LDA gives MnRhCoSi in F4̄3m ((001) plane strained biaxially by -2%) a net magnetic moment μ of 1.21 μB per atom.